Computed values

copper dialuminide (CuAl2) (I4/mcm), C16 structure, uniaxial tension along [001], all other stress components relaxed by r²SCAN => min. Cu-Cu distance at max. stress (neighbors defined at zero strain) 2.55 Å, maximum Cu-Cu distance at maximum stress among pairs that are neighbors at zero strain 2.55 Å, min. Al-Al distance at max. stress (neighbors defined at zero strain) 2.73 Å, maximum Al-Al distance at maximum stress among pairs that are neighbors at zero strain 3.20 Å, minimum Cu–Al distance at maximum stress among atoms that are neighbors in the unstrained crystal 2.55 Å, maximum Cu–Al bond length at peak stress (bonds as defined in the unstrained crystal) 2.55 Å